Computed values

MnKAs2O7 (space group #2) | r²SCAN+U shifted to the HSE06 gap | direct absorption onset at α = 1 μm⁻¹ 3.38 eV | calculated excess of the optical onset over the energy gap 0.28 eV | direct absorption onset at α = 10 μm⁻¹ 4.51 eV | direct absorption coefficient at 589 nm 0.00 per μm | ideal PCE at 0.5 μm absorber thickness (direct transitions only) 1.6 %
Co2CdF6 (space group #162) | r²SCAN+U shifted to the HSE06 gap | direct absorption onset at α = 1 μm⁻¹ 4.93 eV | calculated excess of the optical onset over the energy gap 0.94 eV | direct absorption onset at α = 10 μm⁻¹ 6.91 eV | direct absorption coefficient at 589 nm 0.00 per μm | ideal PCE at 0.5 μm absorber thickness (direct transitions only) 0.0 %
TiPb2F8 (space group #12) | r²SCAN shifted to the HSE06 gap | direct absorption onset at α = 1 μm⁻¹ 4.66 eV | calculated excess of the optical onset over the energy gap 0.01 eV | direct absorption onset at α = 10 μm⁻¹ 4.88 eV | direct absorption coefficient at 589 nm 0.00 per μm | ideal PCE at 0.5 μm absorber thickness (direct transitions only) 0.0 %
C6H10N2O2 (space group #2) | r²SCAN+rVV10 shifted to the HSE06 gap | direct absorption onset at α = 1 μm⁻¹ 6.09 eV | calculated excess of the optical onset over the energy gap 0.15 eV | direct absorption onset at α = 10 μm⁻¹ 6.30 eV | direct absorption coefficient at 589 nm 0.00 per μm | ideal PCE at 0.5 μm absorber thickness (direct transitions only) 0.0 %
K3Lu(PO4)2 (space group P-3) | r²SCAN shifted to the HSE06 gap | direct absorption onset at α = 1 μm⁻¹ 7.88 eV | calculated excess of the optical onset over the energy gap 1.00 eV | direct absorption onset at α = 10 μm⁻¹ 8.11 eV | direct absorption coefficient at 589 nm 0.00 per μm | ideal PCE at 0.5 μm absorber thickness (direct transitions only) 0.0 %
monoclinic FePO4 (space group P21/c) | r²SCAN+U shifted to the HSE06 gap | direct absorption onset at α = 1 μm⁻¹ 4.19 eV | calculated excess of the optical onset over the energy gap 0.04 eV | direct absorption onset at α = 10 μm⁻¹ 4.24 eV | direct absorption coefficient at 589 nm 0.00 per μm | ideal PCE at 0.5 μm absorber thickness (direct transitions only) 0.0 %
TlHBr2 (space group #140) | r²SCAN+rVV10 shifted to the HSE06 gap | direct absorption onset at α = 1 μm⁻¹ 3.61 eV | calculated excess of the optical onset over the energy gap 0.86 eV | direct absorption onset at α = 10 μm⁻¹ 4.38 eV | direct absorption coefficient at 589 nm 0.00 per μm | ideal PCE at 0.5 μm absorber thickness (direct transitions only) 0.7 %
Ta2SrRb2O7 (space group #139) | r²SCAN shifted to the HSE06 gap | direct absorption onset at α = 1 μm⁻¹ 4.77 eV | calculated excess of the optical onset over the energy gap 1.16 eV | direct absorption onset at α = 10 μm⁻¹ 5.36 eV | direct absorption coefficient at 589 nm 0.00 per μm | ideal PCE at 0.5 μm absorber thickness (direct transitions only) 0.0 %
Na3Bi2ScS6 (space group C2/m) | r²SCAN shifted to the HSE06 gap | direct absorption onset at α = 1 μm⁻¹ 3.06 eV | calculated excess of the optical onset over the energy gap 0.51 eV | direct absorption onset at α = 10 μm⁻¹ 3.13 eV | direct absorption coefficient at 589 nm 0.00 per μm | ideal PCE at 0.5 μm absorber thickness (direct transitions only) 3.5 %
C6H5AgN2S (space group #19) | r²SCAN+rVV10 shifted to the HSE06 gap | direct absorption onset at α = 1 μm⁻¹ 4.00 eV | calculated excess of the optical onset over the energy gap 0.53 eV | direct absorption onset at α = 10 μm⁻¹ 5.17 eV | direct absorption coefficient at 589 nm 0.00 per μm | ideal PCE at 0.5 μm absorber thickness (direct transitions only) 0.2 %
NiTlF6 (space group #2) | r²SCAN+U shifted to the HSE06 gap | direct absorption onset at α = 1 μm⁻¹ 3.09 eV | calculated excess of the optical onset over the energy gap 0.31 eV | direct absorption onset at α = 10 μm⁻¹ 3.16 eV | direct absorption coefficient at 589 nm 0.00 per μm | ideal PCE at 0.5 μm absorber thickness (direct transitions only) 2.5 %
C12H10O4 (space group #2) | r²SCAN+rVV10 shifted to the HSE06 gap | direct absorption onset at α = 1 μm⁻¹ 3.20 eV | calculated excess of the optical onset over the energy gap 0.14 eV | direct absorption onset at α = 10 μm⁻¹ 3.30 eV | direct absorption coefficient at 589 nm 0.00 per μm | ideal PCE at 0.5 μm absorber thickness (direct transitions only) 2.7 %
C14H15O22S4Sc3 (space group #2) | r²SCAN+rVV10 shifted to the HSE06 gap | direct absorption onset at α = 1 μm⁻¹ 4.69 eV | calculated excess of the optical onset over the energy gap 0.10 eV | direct absorption onset at α = 10 μm⁻¹ 4.82 eV | direct absorption coefficient at 589 nm 0.00 per μm | ideal PCE at 0.5 μm absorber thickness (direct transitions only) 0.0 %
Ca3P2O8 (space group #14) | r²SCAN shifted to the HSE06 gap | direct absorption onset at α = 1 μm⁻¹ 7.40 eV | calculated excess of the optical onset over the energy gap 1.03 eV | direct absorption onset at α = 10 μm⁻¹ 8.08 eV | direct absorption coefficient at 589 nm 0.00 per μm | ideal PCE at 0.5 μm absorber thickness (direct transitions only) 0.0 %
TiCdRb2S4 (space group #59) | r²SCAN+rVV10 shifted to the HSE06 gap | direct absorption onset at α = 1 μm⁻¹ 3.27 eV | calculated excess of the optical onset over the energy gap 0.46 eV | direct absorption onset at α = 10 μm⁻¹ 3.55 eV | direct absorption coefficient at 589 nm 0.00 per μm | ideal PCE at 0.5 μm absorber thickness (direct transitions only) 2.7 %
K3V2Br2F5 (space group I4/mmm) | r²SCAN+U shifted to the HSE06 gap | direct absorption onset at α = 1 μm⁻¹ 4.65 eV | calculated excess of the optical onset over the energy gap 0.36 eV | direct absorption onset at α = 10 μm⁻¹ 5.82 eV | direct absorption coefficient at 589 nm 0.00 per μm | ideal PCE at 0.5 μm absorber thickness (direct transitions only) 0.0 %
Rb3HBrCl (space group P21/m) | r²SCAN+rVV10 shifted to the HSE06 gap | direct absorption onset at α = 1 μm⁻¹ 4.82 eV | calculated excess of the optical onset over the energy gap 0.44 eV | direct absorption onset at α = 10 μm⁻¹ 4.90 eV | direct absorption coefficient at 589 nm 0.00 per μm | ideal PCE at 0.5 μm absorber thickness (direct transitions only) 0.0 %
Au2BaF8 (space group #82) | r²SCAN shifted to the HSE06 gap | direct absorption onset at α = 1 μm⁻¹ 4.87 eV | calculated excess of the optical onset over the energy gap 0.07 eV | direct absorption onset at α = 10 μm⁻¹ 6.54 eV | direct absorption coefficient at 589 nm 0.00 per μm | ideal PCE at 0.5 μm absorber thickness (direct transitions only) 0.0 %
C9H7NO4 (space group P21) | r²SCAN+rVV10 shifted to the HSE06 gap | direct absorption onset at α = 1 μm⁻¹ 3.32 eV | calculated excess of the optical onset over the energy gap 0.01 eV | direct absorption onset at α = 10 μm⁻¹ 3.34 eV | direct absorption coefficient at 589 nm 0.00 per μm | ideal PCE at 0.5 μm absorber thickness (direct transitions only) 2.2 %
Rh3InLi4O8 (space group #166) | r²SCAN shifted to the HSE06 gap | direct absorption onset at α = 1 μm⁻¹ 3.48 eV | calculated excess of the optical onset over the energy gap 0.19 eV | direct absorption onset at α = 10 μm⁻¹ 3.73 eV | direct absorption coefficient at 589 nm 0.00 per μm | ideal PCE at 0.5 μm absorber thickness (direct transitions only) 1.4 %
BiTlCl4 (space group #15) | r²SCAN shifted to the HSE06 gap+SOC | direct absorption onset at α = 1 μm⁻¹ 3.46 eV | calculated excess of the optical onset over the energy gap 0.22 eV | direct absorption onset at α = 10 μm⁻¹ 3.51 eV | direct absorption coefficient at 589 nm 0.00 per μm | ideal PCE at 0.5 μm absorber thickness (direct transitions only) 1.3 %
Ac2CdTcO6 (space group C2/m) | r²SCAN shifted to the HSE06 gap | direct absorption onset at α = 1 μm⁻¹ 3.46 eV | calculated excess of the optical onset over the energy gap 0.12 eV | direct absorption onset at α = 10 μm⁻¹ 3.69 eV | direct absorption coefficient at 589 nm 0.00 per μm | ideal PCE at 0.5 μm absorber thickness (direct transitions only) 1.4 %
Gd2CaO4 (space group #63) | r²SCAN shifted to the HSE06 gap | direct absorption onset at α = 1 μm⁻¹ 4.89 eV | calculated excess of the optical onset over the energy gap 0.41 eV | direct absorption onset at α = 10 μm⁻¹ 5.32 eV | direct absorption coefficient at 589 nm 0.00 per μm | ideal PCE at 0.5 μm absorber thickness (direct transitions only) 0.0 %
HfRb2BrCl5 (space group #107) | r²SCAN+rVV10 shifted to the HSE06 gap | direct absorption onset at α = 1 μm⁻¹ 4.91 eV | calculated excess of the optical onset over the energy gap 0.01 eV | direct absorption onset at α = 10 μm⁻¹ 5.27 eV | direct absorption coefficient at 589 nm 0.00 per μm | ideal PCE at 0.5 μm absorber thickness (direct transitions only) 0.0 %